Computed values

[r²SCAN on r²SCAN+rVV10 geometries] amorphous SiO2 terminated with 2.1 OSiMe3 and 2.1 OH per nm², surface Si atom (bonded to O and 2 C, and to O of the adsorbate; 1.3 Å below the adsorbate-free surface's top heavy atom) beside reacted tBuCOOH (turned into C6H13O2 (with CH3 from the slab, on Si)), surface coverage 0.69 nm⁻² (remark: one small patch, and a learned potential made the glass; the surface is metastable, as it has a lower form; other products may be lower): Si Bader charge (ground state) = 3.01 e, Q_Bader of Si (final state, incl. core-hole charge) = 2.57 e
[DFT (r2SCAN)] 4H-carborundum, nearest-neighbor C_Si–Mg_Si pair, 4H host, defect of charge -2 at the Si site having 4 C atoms between 1.88 and 1.89 Å away: average Bader charge of 2 Si atoms 3.4 Å from the defect center = 2.72 e, Bader charge of one C atom 3.5 Å from the defect center = -2.76 e, average Bader charge of 2 Si atoms 4.0 Å from the defect center = 2.70 e, average Bader charge of 2 Si atoms 4.1 Å from the defect center = 2.74 e, Bader charge of one Si atom 4.5 Å from the defect center = 2.72 e
[r²SCAN on r²SCAN+rVV10 geometries] hydroxylated α-Al2O3(1-102), with 4.1 terminal OH and 4.1 bridging OH per nm², Si atom (in Cl3Si; bonded to 3 Cl, and to O of the surface) of reacted SiCl4 (split into Cl3Si (on O) and Cl (on Al)), coverage 0.82 per nm² (remark: other products may be lower): Si Bader charge (ground state) = 2.99 e, Q_Bader of Si (final state, incl. core-hole charge) = 2.61 e, adsorbate's uptake of Bader electrons in response to core ionisation (overstates the charge transfer) = 0.26
[r²SCAN on r²SCAN+rVV10 geometries] clean (111) surface of iridium, Si atom (bonded to 3 H, and to Ir of the surface) of intact adsorbed SiH3, surface coverage 0.98 nm⁻² (remark: at best metastable, as a reacted form is lower): Si Bader charge (ground state) = 2.37 e, Q_Bader of Si (final state, incl. core-hole charge) = 1.25 e, adsorbate's uptake of Bader electrons in response to core ionisation (overstates the charge transfer) = 1.08
[r²SCAN on r²SCAN+rVV10 geometries] SnO2(110) (rutile, clean surface), Si atom (in C3H9Si; bonded to 3 C, and to O of the surface) of reacted SiMe3Cl (split into C3H9Si (on O) and Cl (on Sn)), surface coverage 0.78 nm⁻² (remark: other products may be lower): Si Bader charge (ground state) = 2.88 e, Q_Bader of Si (final state, incl. core-hole charge) = 2.15 e, adsorbate's uptake of Bader electrons in response to core ionisation (overstates the charge transfer) = 0.26
[DFT (r2SCAN)] VN (vanadium(III) nitride) (P-6m2, no. 187), vacancy-assisted Si migration, replacing vanadium, with a vanadium-site vacancy as its partner (remark: a structure wasn't relaxed in its final electronic state): Q_B(Si, TS) from Bader charge analysis = 2.62 e, magnetic moment of Si at the transition state = 0.03 Bohr magnetons, relaxation volume ΔV_rel at the transition state = 0.6 Å3, minimum Si-N distance at the transition state = 1.91 Å
[r²SCAN on r²SCAN+rVV10 geometries] clean Si-Co-Si trilayer-terminated CoSi2(111), surface Si atom (bonded to 4 Co and 2 Si, and to Ru of the adsorbate; 1.5 Å below the adsorbate-free surface's top heavy atom) beside reacted RuO4 (split into O3Ru (on Co and Si) and O (on Co and Si)), surface coverage 0.91 nm⁻² (remark: other products may be lower): Si Bader charge (ground state) = 0.72 e, Q_Bader of Si (final state, incl. core-hole charge) = -0.29 e
[r²SCAN on r²SCAN+rVV10 geometries] bare wurtzite ZnO(10-10) surface, Si atom (in Cl3Si; bonded to 3 Cl, and to Zn of the surface) of the adsorbed product of the step SiCl3* → SiCl2* + Cl* (earlier: Si2Cl6 dissociates at its bond to SiCl3; SiCl3 = trichlorosilyl), surface coverage 0.75 nm⁻² (remark: the product may have lower forms): Si Bader charge (ground state) = 1.91 e, Q_Bader of Si (final state, incl. core-hole charge) = 1.45 e, adsorbate's uptake of Bader electrons in response to core ionisation (overstates the charge transfer) = 0.44
[r²SCAN on r²SCAN+rVV10 geometries] bare Si(100), with buckled dimers (p(2×2)), surface Si atom (bonded to 3 Si, and to Cl of the adsorbate; 0.3 Å below the adsorbate-free surface's top heavy atom) beside the adsorbed product of the step SiCl3* → SiCl2* + Cl* (earlier: Si2Cl6 dissociates at its bond to SiCl3; SiCl3 = trichlorosilyl), coverage 0.85 per nm² (remark: the product may have lower forms): Si Bader charge (ground state) = 0.59 e, Q_Bader of Si (final state, incl. core-hole charge) = -0.54 e